P21/m Ir4Si5(001) on I-42m Cu2CdSiTe4(001)
functional: r2SCAN+rVV10
remark: this method failed a lab check: work of separation
work of separation (WoS): 1.13 J/m2

orthorhombic Ag$_3$Sn(100) on an orthorhombic FeSi$_2$(110) substrate
functional: r2SCAN+rVV10
remark: this method failed a lab check: work of separation
work of separation (WoS): 1.95 J/m2

Pd(001)/SrHfO$_3$(001) (orthorhombic perovskite structure)
functional: r2SCAN+rVV10
remark: this method failed a lab check: a work of adhesion's change between two substrates
interfacial cleavage energy: 1.50 J/m2
work of adhesion (lesser of the work of separation and twice the metal surface energy): 1.50 J/m2
wetting angle: 106 deg

tetragonal Th$_2$N$_2$Te(101) on a hexagonal InN(10-10) substrate
functional: r2SCAN+rVV10
work of separation (WoS): 1.30 J/m2
closest atomic contact across the interface: 2.21 Å
dipole-induced potential shift at the interface: -1.64 eV